B3LYP-D4/C-PCM gives the aqueous cleavage of the Si-O bond of SiF3-OZr(OH)3 (a cluster model of a silicate of Zr) by acid hydrolysis with H3O⁺ (3 further explicit waters, etchant at 1 mol/L, associative path) (remark: this method missed its lab check; the metal has fewer neighbors than in many solids, so may react far more easily than its film; the metal may hold too few waters; forms with a further bridge, which can be much lower, were left out) a free energy difference at 25 °C between the two points that fix the ωB97M-V barrier (upper minus lower) of 58.4 kJ mol⁻¹.

r²SCAN+rVV10 predicts that an antipolar o-ZrO2 (001) film (Pbca, freestanding, 6 cation layers thick) (indexed on a 10.1 × 5.3 × 5.1 Å cell, bare, doped with 1 Si for Zr per 53 Å² cell, dopants in the outermost cation layer) (remark: this method missed its lab check) has a dopant segregation energy referenced to the film's central layers (negative when segregation is favoured) of -2.386 eV per Si.

r2SCAN meta-GGA gives Co on Y's site in cubic Y2O3 (Ia-3) (on the Y site with 6 O neighbours at a mean 2.28 Å, net spin 3 μB at charge -1 and 2 μB at charge -2, in a metastable form at charge -1) (remark: one vibration describes it poorly; from an extrapolated curve; such values missed their lab check) a Huang–Rhys factor for lattice relaxation after the charge-state change -1 → -2, evaluated in charge state -2 of 66.

r2SCAN meta-GGA gives the Mg–Ga complex (Mg_Si–Ga_Si) in low quartz (silicon dioxide) (charge -1) (remark: such values missed their lab check) an initial-state O 1s core-level binding energy shift relative to the pristine crystal for an atom 3.1 Å from the defect center (higher value of 2 inequivalent site types at that distance) of -1.40 eV, a Si 2p binding energy shift relative to defect-free bulk in the initial-state approximation (single atom 3.5 Å from the defect centre) of -1.14 eV, an O 1s binding energy shift relative to defect-free bulk in the initial-state approximation (single atom 3.5 Å from the defect centre) of -0.44 eV, a Si 2p binding energy shift relative to defect-free bulk in the initial-state approximation (single atom 3.8 Å from the defect centre) of -0.89 eV, an initial-state Si 2p BE shift vs. pristine bulk (one atom at 3.9 Å from the defect center, lower-valued of 2 distinct environments there) of -1.62 eV and an initial-state Si 2p core-level binding energy shift relative to the pristine crystal for an atom 3.9 Å from the defect center (higher value of 2 inequivalent site types at that distance) of -1.05 eV.